Calculated properties

compound & symmetry & system & method & displacement of In from the lattice site [Å] \\
\hline
zinc-blende GeSi & F-43m, #216 & In dopant on a Si site, ordered cell, defect charge -1 & DFT (r2SCAN) & 0.00 \\
4H-SiC & P63mc & In on C's site, 4H polytype, hexagonal (h) C site, charge +1, 2 unpaired electrons & DFT (r2SCAN) & 0.07 \\